crystal & symmetry & case & functional & remark & result \\
\hline
B4C & Cm & interstitial Si & HSE06 hybrid DFT & a lower state may be missing; the guest may have taken a host atom's site; the host's gap may be too narrow; this method missed its lab check & transition level ε(+2/0) measured from the VBM 0.87 eV; transition level ε(+2/0) measured down from the CBM 2.93 eV; transition level ε(0/-1) measured from the VBM 2.13 eV; transition level ε(0/-1) measured down from the CBM 1.66 eV; transition level ε(-1/-2) measured from the VBM 2.71 eV; transition level ε(-1/-2) measured down from the CBM 1.09 eV \\
ferroelectric orthorhombic HfO2 & - & Na(Hf) & DD-RSH-CAM & a charge may not be stable & transition level ε(+1/0) measured from the VBM 1.61 eV; transition level ε(+1/0) measured down from the CBM 5.49 eV; transition level ε(0/-1) measured from the VBM 1.83 eV; transition level ε(0/-1) measured down from the CBM 5.27 eV \\
B-Ta2O5 & C2/c & interstitial K & r2SCAN with HSE06 band edges & a lower state may be missing; may be too deep; the host's gap is unsure; the carriers probably lie mostly on the host's atoms; only probably shallow & transition level ε(+1/0) measured from the VBM 4.71 eV; transition level ε(+1/0) measured down from the CBM 0.04 eV \\
zincblende BAs & - & C(i) & r2SCAN with HSE06 band edges & a lower state may be missing & transition level ε(+1/0) measured from the VBM 0.77 eV; transition level ε(+1/0) measured down from the CBM 1.06 eV; transition level ε(0/-1) measured from the VBM 1.08 eV; transition level ε(0/-1) measured down from the CBM 0.75 eV \\
zincblende SiC & - & Pd(Si) & HSE06 hybrid DFT & less sure for a partly filled d or f shell & transition level ε(+2/+1) measured from the VBM 0.50 eV; transition level ε(+2/+1) measured down from the CBM 1.73 eV; transition level ε(+1/0) measured from the VBM 1.02 eV; transition level ε(+1/0) measured down from the CBM 1.21 eV; transition level ε(0/-1) measured from the VBM 1.55 eV; transition level ε(0/-1) measured down from the CBM 0.68 eV \\
HfZrO4 & P21 & C on Hf's site, an ordered alloy & r2SCAN with HSE06 band edges & the carriers may be the host's own; a charge may not be stable; the host's gap may be too narrow; the carriers probably lie mostly on the host's atoms & transition level ε(+4/+3) measured from the VBM 0.49 eV; transition level ε(+4/+3) measured down from the CBM 5.22 eV \\
InSb-I & - & P(In) & HSE06 hybrid DFT & an unsure finite-size correction; a charge may not be stable; a lower state may be missing; spin-orbit coupling matters here, and is left out; this method missed its lab check & transition level ε(+2/+1) measured from the VBM 0.14 eV; transition level ε(+2/+1) measured down from the CBM 0.22 eV \\
BN & F-43m & Cu on B's site & HSE06 hybrid DFT & less sure for a partly filled d or f shell; the host's gap may be too narrow; this method missed its lab check & transition level ε(+1/0) measured from the VBM 0.76 eV; transition level ε(+1/0) measured down from the CBM 5.03 eV; transition level ε(0/-1) measured from the VBM 1.87 eV; transition level ε(0/-1) measured down from the CBM 3.92 eV; transition level ε(-1/-2) measured from the VBM 3.74 eV; transition level ε(-1/-2) measured down from the CBM 2.05 eV \\
vanadium on Mo's site beside a vacancy of Se in free-standing monolayer 2H-MoSe2 & - & - & r2SCAN+rVV10 & such values missed their lab check & transition level ε(-1/-2) measured from the VBM 2.10 eV; transition level ε(-1/-2) measured down from the CBM -0.53 eV; CTL (-1/-2) w.r.t. vacuum -3.48 eV \\
CuAu-ordered GaAlAs2 & P-4m2 & interstitial Cr, an ordered alloy & r2SCAN with HSE06 band edges & a lower state may be missing; less sure for a partly filled d or f shell & transition level ε(+1/0) measured from the VBM 1.81 eV; transition level ε(+1/0) measured down from the CBM 0.03 eV \\
trigonal Te & - & H(i) & HSE06 hybrid DFT & an unsure finite-size correction; spin-orbit coupling matters here, and is left out; a charge may not be stable; this method missed its lab check & transition level ε(+1/0) measured from the VBM 0.56 eV; transition level ε(+1/0) measured down from the CBM 0.16 eV; transition level ε(0/-1) measured from the VBM 0.59 eV; transition level ε(0/-1) measured down from the CBM 0.13 eV \\
α-GaN & - & V(N)-In(Ga), M_tot = 0 μ_B at q = +1, M_tot = 1 μ_B at q = 0 & r2SCAN meta-GGA & one charge would lose its carrier to a band; this method missed its lab check & transition level ε(+1/0) measured from the VBM 2.39 eV; transition level ε(+1/0) measured down from the CBM -0.03 eV \\